Computed values

When an Ag dopant on a Ga site in monoclinic InGaZnO4 in P2/m, No. 10 (Ga and Zn ordered in rows, charge -2, atom: Zn with 5 O at 1.98 to 2.06 Å, 3.1 Å from the defect) is calculated with PBEsol ΔSCF on r2SCAN geometries (remark: such values missed their lab check, which had only other elements), the core-level Zn 2p binding-energy shift (relative to the perfect crystal) is -0.95 eV.